{"compound": "the reaction Al(CH3)2Br* → Al(CH3)Br* + CH3* on Al-terminated D023-ZrAl3(110)", "method": "optB88-vdW//rev-vdW-DF2", "remark": "the same calculation in rev-vdW-DF2 missed its lab check; no saddle, as the path falls straight to the products; the top lies below the separated reactants or products", "peak energy of the proposed reaction pathway with respect to the adsorbed reactant [eV]": -0.05, "top of the proposed energy profile, with the gas-phase reactant as the zero of energy [eV]": -1.53}
{"compound": "first transition state in the aqueous cleavage of the Si-O bond of Si(CH=CH2)(CH3)2-OSiH3 (a cluster model of a silylated oxide or low-k film) by HF", "system": "3 further explicit waters, etchant at 1 mol/L, associative path; at this point: Si-F forms and 2 H transfers", "method": "B3LYP-D4/C-PCM", "r(Si–O_leaving) [Å]": 1.807, "magnitude of the imaginary wavenumber [cm⁻¹]": 302, "interatomic distance r(Si-F) for the developing bond [Å]": 2.039, "angle between the incoming and leaving groups at the reaction center [deg]": 174}
{"compound": "β-Si3N4(0001) (NH2: 6.0/nm², NH: 6.0/nm²)", "system": "reaction N-H* + Al2Me6 → N-Al2Me5* + CH4 (first ligand exchange), 1.50 nm² cell", "method": "RPBE//r2SCAN+rVV10", "remark": "r2SCAN+rVV10 missed its lab check on barriers; a lower path may exist", "ΔE‡ relative to the adsorbed reactants [eV]": 1.25, "energy of the activated complex with the isolated reactants taken as zero [eV]": 1.26, "reverse activation energy relative to the adsorbed products [eV]": 1.34}
{"compound": "the reaction Al(CH3)3F* + WF5* → Al(CH3)2F* + W(CH3)F5* on W(110)", "method": "optB88-vdW//rev-vdW-DF2", "remark": "the same calculation in rev-vdW-DF2 missed its lab check; a pose with a barely broken bond is lower; a lower path, on which other bonds change too, may exist; the path's real top is probably higher; a lower minimum lies just before the saddle; only an estimate, as no saddle converged; further bonds break past the saddle", "reaction barrier referenced to the separately adsorbed reactants [eV]": 0.74}
{"compound": "rutile germanium dioxide", "space_group": "P4_2/mnm, no. 136", "system": "Sc substituting for Ge (Sc_{Ge}), charge 0, spin 1/2, about Cs symmetry, nucleus: O with 3 Ge at 1.89 to 1.91 Å, 2.61 Å from the atom with the most spin, mean of 2 alike", "method": "HSE", "¹⁷O A-tensor eigenvalue of smallest magnitude [MHz]": 1.39, "intermediate-magnitude principal value of the ¹⁷O hyperfine tensor [MHz]": 1.76, "¹⁷O principal hyperfine coupling constant (largest in magnitude) [MHz]": -19.7, "core correction A1c to the ¹⁷O Fermi-contact hyperfine coupling [MHz]": 5.62}
{"compound": "initially bare Si(100), with buckled dimers (p(2×2)), after adding 13.5 F per nm²", "system": "one impact of a neutral 50 eV Ar atom, incident along the normal, aimed at a point 0.1 Å from the highest Si atom, on a line that passes 1.30 Å from F 0.8 Å above the top and 1.50 Å from F 0.6 Å above the top, slab at 0 K", "method": "r2SCAN molecular dynamics", "remark": "not checked against measurements; the slab is thin for this impact; one trajectory, not a mean", "count of broken slab bonds among the remaining atoms after relaxation": 16, "N_new, new bonds in the slab between remaining atoms after relaxing": 15}
{"compound": "monoclinic HfO2", "space_group": "P21/c", "system": "Sc on Hf's site next to Si on Hf's site, charge -2, spin 1/2, about C1 symmetry, nucleus: O with 1 Si at 1.68 Å and 2 Hf at 2.11 to 2.19 Å, 1.68 Å from the atom with the most spin", "method": "HSE", "¹⁷O A-tensor eigenvalue of smallest magnitude [MHz]": -56.6, "intermediate-magnitude principal value of the ¹⁷O hyperfine tensor [MHz]": -58.0, "¹⁷O principal hyperfine coupling constant (largest in magnitude) [MHz]": -82.7, "core correction A1c to the ¹⁷O Fermi-contact hyperfine coupling [MHz]": 5.29}
{"compound": "Rh atom dissolved interstitially in amorphous Sc2O3", "system": "mean over cells' lowest sites", "method": "DD-PBE0 on r2SCAN geometries", "remark": "not checked against measurements; a learned potential made the glass", "ε(3+/2+) − Ev [eV]": 2.45, "ε(2+/+) − Ev [eV]": 2.93, "ε(+/0) − Ev [eV]": 3.84, "ε(0/-) − Ev [eV]": 3.93}
{"compound": "vacuum-separated HfO2 (001) slab containing 6 cation layers and constructed from the monoclinic structure (space group P21/c)", "system": "2×1 cell, bare, doped with 1 Zr for Hf per 53 Å² cell, dopants in the second cation layer", "method": "one-shot HSE06 on r2SCAN+rVV10 orbitals and geometries", "remark": "not checked against measurements; the k-mesh can miss a band edge", "ionisation energy at the face closer to the dopants [eV]": 8.15, "energy from the valence band maximum to the vacuum level at the far face [eV]": 8.17, "electron affinity (E_vac − EC), near-dopant face [eV]": 2.77, "electron affinity Eea of the film face away from the dopants [eV]": 2.79, "calculated band gap (counting any surface states) [eV]": 5.38}
{"compound": "Sc at the coincidence interface of Mo(110) with N-terminated TiN(111)", "system": "substituting on the most open Mo site, one solute atom per 0.98 nm², matched at 14:13 surface cells, rotated by 0.8°, TiN strained by 0.2% and -2.7%", "method": "r²SCAN", "remark": "not checked against measurements; an idealized interface, with no sites tried inside the TiN", "ΔE_seg (bulk Mo substitutional reference, negative = exothermic segregation) [eV]": -0.08}
{"compound": "the reaction Ni(Me-amd)2* → Ni(CH3NC(CH3)NCH2)(Me-amd)* + H* on Ni/Si-terminated NiSi(111) precovered with 2.6 H per nm²", "system": "1.54 nm² cell, Me-amd: N,N'-dimethylacetamidinate", "method": "optB88-vdW//rev-vdW-DF2", "remark": "the same calculation in rev-vdW-DF2 missed its lab check on clean surfaces' barriers", "activation energy (Ea) relative to the adsorbed reactant state [eV]": 1.16, "energy of the activated complex relative to the reactant in the gas phase [eV]": -3.45, "transition-state energy relative to that on the clean surface, both referenced to the gas phase [eV]": 0.09}
{"compound": "amorphous In-Ga-Zn oxide (In:Ga:Zn = 3:2:1)", "system": "O atom (neighbours Ga at 1.93 Å (which has 4 O), In at 2.04 Å (4 O), In at 2.22 Å (5 O), Zn at 2.23 Å (5 O); 2.28 Å from the defect) at an O vacancy holding one H (charge -1; as H on metal; the missing O was bonded to 1 In, 2 Ga and 1 Zn; nearest metals Ga at 1.8 Å, Ga at 2.2 Å, In at 2.5 Å, Ga at 3.0 Å and Zn at 3.2 Å)", "method": "HSE06 ΔSCF on r2SCAN geometries", "remark": "not checked against measurements; a learned potential made the glass; it may ionize in a larger cell; metals trap two of the electrons, and in HSE06 such forms are almost never as stable as charge +1; includes a lasting rearrangement of the glass; without the cell's charged background, about 0.2 eV higher per unit of positive charge", "O 1s core-level shift (CLS) from the mean O binding energy in the pristine film [eV]": -0.50}
{"compound": "gadolinium-doped HfO2, antipolar orthorhombic phase (Pbca), 6.25% of cation sites doped, 1.56% of oxygen sites vacant as compensation", "system": "clamped to the polar phase's (111) plane at 0% biaxial strain, in its own lowest orientation, one quasi-random Hf30Gd2O63 cell", "method": "r²SCAN", "remark": "not checked against measurements", "film energy relative to the polar orthorhombic phase (Pca2_1) film [meV per formula unit]": -12.9}
{"compound": "monoclinic ZrO2", "space_group": "P21/c", "system": "W on Zr's site, charge 0, spin 1, about C1 symmetry, nucleus: Zr with 7 O at 2.06 to 2.26 Å, 3.45 Å from the atom with the most spin", "method": "r2SCAN on HSE06 geometries", "remark": "hardly checked against measurements for such a metal; the isotropic part is numerically unsure by about 3 MHz; the isotropic part lacks core polarization; in a test radical the isotropic part was over 25% off the all-electron value", "⁹¹Zr Fermi contact term A_iso [MHz]": -4.84}
{"compound": "α-cristobalite SiO2(101) with 4.9 single silanols per nm²", "system": "Fe atom (in C4FeO4; bonded to 4 C, and to O of the surface) of the adsorbed product of the step Fe(CO)5 → Fe(CO)4* + CO, coverage 0.61 per nm²", "method": "r2SCAN on r2SCAN+rVV10 geometries", "remark": "the product may have lower forms", "ground-state QTAIM charge of Fe [e]": 0.80}
{"compound": "uncovered β-Ga2O3 (010) surface", "system": "ordered monolayer of the carboxylic acid C19H38O2 (R-COOH → RCOO* + H*, R = octadecyl, H* on a surface anion), 2.91 molecules per nm², 2 per cell", "method": "r2SCAN+rVV10 on rev-vdW-DF2 geometries", "remark": "not checked against measurements; the uncoated surface has a lower, rebuilt form", "energy of reaction per attached molecule starting from the unfunctionalised substrate and the gas (negative if downhill) [eV]": -4.25}
{"compound": "a single Ta adatom on Mo(110) under 3% of biaxial tension", "method": "r2SCAN+rVV10", "remark": "this method missed its lab check on metal adatoms", "adsorption energy relative to the free atom (negative = bound) [eV]": -7.173}
{"compound": "C54 TiSi2(001)/3C-SiC(111) (Si-terminated) coincidence interface with Ru at a substitutional Si site", "system": "one solute atom per 0.59 nm², matched at 3:7 surface cells, rotated by 10.7°, SiC strained by 1.6% and 1%, with a the shortest axis and c the longest", "method": "RPBE", "remark": "the same calculation in r2SCAN missed its lab check; an idealized interface, with no sites tried inside the SiC; may depend strongly on the coverage", "free-surface minus interface segregation energy per solute atom (Rice-Wang, negative = embrittling), with the solute on the TiSi2 fracture surface [eV]": 0.95}
{"compound": "Si3Ge:Bi (P-4m2, [Bi] = 1.9×10²⁰ cm⁻³, 1.56% of Ge sites)", "system": "ordered alloy, periodic array of neutral dopants, at the undoped r2SCAN lattice, no spin-orbit coupling", "method": "r²SCAN", "remark": "not checked against measurements", "electron Fermi energy (EF − Ec) from the unperturbed host band structure at the same carrier concentration [eV]": 0.226, "rigid-band density of states at the Fermi level of the undoped host at the same electron concentration [per eV per cm³]": 2.1e+21}
{"compound": "gaseous MnEt(CO)4⁻", "system": "doublet, rearranged, anion of: tetracarbonyl(ethyl)manganese", "method": "ωB97X-D3(BJ)", "Hirshfeld atomic charge of Mn [e]": -0.09, "Hirshfeld spin density on Mn": 0.64}
{"compound": "interstitial H in a non-crystalline In-Ga-Mg mixed oxide (In:Ga:Mg = 1:1:1 by moles of metal)", "system": "mean over 4 sites with 1 In + 1 Mg around the site, Fermi level at the conduction band minimum, against ½H2", "method": "HSE", "remark": "a learned potential made the glass; not checked against measurements", "formation energy of the defect with charge -1 (non-hydride configurations excluded at charge -1) [eV]": 0.59}
{"compound": "Ru atom dissolved interstitially in amorphous CaMgSi2O6", "system": "charge 0, mean over cells' lowest sites", "method": "r²SCAN", "remark": "not checked against measurements; a learned potential made the glass", "insertion energy relative to bulk Ru [eV]": 3.91, "formation energy with μ_Ru set to the energy of an isolated Ru atom [eV]": -2.36}
{"compound": "an adlayer of vtms on Al/Cu-terminated η2-CuAl(001) (axes b < c < a)", "system": "1.48 nm² cell, vtms: vinyltrimethylsilane, SiC5H12", "method": "r2SCAN+rVV10//rev-vdW-DF2", "remark": "not checked against measurements; the surface itself rearranges; a forced packing, past saturation", "coverage-averaged adsorption energy at 3.4/nm², per adsorbate, negative when stable [eV]": -0.81}
{"compound": "gas-phase ligand exchange Ni(CH2CHCH2)Cp + SiF4 → NiCpF + SiF3CH2CHCH2", "method": "transition-state theory with Eckart tunneling on ωB97M-V//ωB97X-D3(BJ)", "remark": "not checked against measurements; needs a change of spin, so may be far slower; another path, which needs no crossing of spins, may set the rate", "log10 of the high-pressure-limit rate constant (cm³ molecule⁻¹ s⁻¹) for the triplet pathway at 100 °C": -27.1, "log10 of the high-pressure-limit rate constant (cm³ molecule⁻¹ s⁻¹) for the triplet pathway at 200 °C": -24.2, "log10 of the high-pressure-limit rate constant (cm³ molecule⁻¹ s⁻¹) for the triplet pathway at 300 °C": -22.4, "log10 of the high-pressure-limit rate constant (cm³ molecule⁻¹ s⁻¹) for the triplet pathway at 400 °C": -21.0}
{"compound": "zinc-blende cadmium sulfide", "system": "Au interstitial (Au_{i})", "method": "r²SCAN", "Q_Bader(Au), q = +1 [e]": 0.02}
{"compound": "reaction Sc(acac)3* → Sc(acac)2* + acac* on Al/Sc-terminated Al3Sc(111) precovered with 3.4 C2H5 per nm²", "system": "2.03 nm² cell, acac: acetylacetonate", "method": "r2SCAN+rVV10//rev-vdW-DF2", "remark": "the same calculation in rev-vdW-DF2 missed its lab check on clean surfaces' barriers; the layer rearranges into a higher form than its reference, and a lower one may exist; DFT didn't follow the whole path", "activation energy (Ea) relative to the adsorbed reactant state [eV]": 0.86}
{"compound": "amorphous phase of In-Ga-Zn-O with 1:2:1 cation stoichiometry", "system": "Ga atom (bonded to 5 O at 1.84 to 2.00 Å), defect-free, quenched sample 8", "method": "LAK on r2SCAN geometries", "remark": "such values missed their lab check; a learned potential made the glass", "gallium-71 quadrupolar coupling C_Q [MHz]": -8.6}
{"compound": "SiHCl3* → SiCl3* + H* on Rh(100)", "method": "RPBE//rev-vdW-DF2", "remark": "not checked against measurements", "ΔEr (each adsorbed species calculated separately) [eV]": -1.75}
{"compound": "AlAs", "space_group": "F-43m", "system": "in compression along [111], other stresses relaxed", "method": "r²SCAN", "remark": "past the first instability in r2SCAN", "transverse strain ε⊥ orthogonal to [1-10] and the load under an applied compressive strain of 20% [%]": 5.2, "transverse strain ε⊥ orthogonal to [1-10] and the load under an applied compressive strain of 22% [%]": 5.8, "transverse strain ε⊥ orthogonal to [1-10] and the load under an applied compressive strain of 23.1% [%]": 6.2, "transverse strain ε⊥ orthogonal to [1-10] and the load under an applied compressive strain of 24% [%]": 6.5, "transverse strain ε⊥ orthogonal to [1-10] and the load under an applied compressive strain of 25% [%]": 7.0, "transverse strain ε⊥ orthogonal to [1-10] and the load under an applied compressive strain of 26% [%]": 7.4}
{"compound": "aqueous cleavage of the Si-N bond of Si(OSiH3)3-NHSiH3 (a cluster model of silicon oxynitride) by HO2⁻ (keeping its O-O bond)", "system": "3 further explicit waters, etchant at 1 mol/L, associative path", "method": "ωB97M-V/SMD//B3LYP-D4", "remark": "this method missed its lab check; ωB97M-V's Si-N barriers are far below those from measured etch rates", "ΔE‡_elec(gas) contribution to ΔG‡ (25 °C) [kJ/mol]": -109.9, "ΔΔG‡_solv (continuum model, 25 °C) [kJ/mol]": 60.9, "zero-point correction to the Gibbs free energy barrier at 25 °C [kJ/mol]": 16.1, "thermal enthalpy component of the free energy barrier at 25 °C [kJ/mol]": -3.8, "−TΔS contribution to ΔG‡ at 25 °C [kJ/mol]": 66.2}
{"compound": "gaseous Ta(NtBu)(OH)", "system": "name: (tert-butylimido)(hydroxo)tantalum", "method": "binary-encounter-Bethe (BEB) theory on G0W0 levels//ωB97X-D3(BJ)", "remark": "not checked against measurements; spin-contaminated", "total cross section for ionization by electron impact at 50 eV [Å²]": 21.3, "total cross section for ionization by electron impact at 70 eV [Å²]": 22.2, "total cross section for ionization by electron impact at 100 eV [Å²]": 21.4, "total cross section for ionization by electron impact at 200 eV [Å²]": 16.8, "total cross section for ionization by electron impact at 500 eV [Å²]": 9.83, "total cross section for ionization by electron impact at 1000 eV [Å²]": 5.95}
{"compound": "zero-bias MIM junction of FE HfO2(111) (Pca2_1) with Ru(0001) on both sides", "system": "6 cation planes thick, hcp Ru strained to fit the film, abrupt single-domain model, polarization counted from cubic fluorite, with 1 O removed for each outermost cation at its top interface, polarized toward the top interface", "method": "LDA on r2SCAN+rVV10 geometries", "remark": "not checked against measurements; includes any change in the interface's reconstruction", "energy relative to the stoichiometric interface (O2 reference at 0 K, uncorrected) [eV per O removed]": 4.55}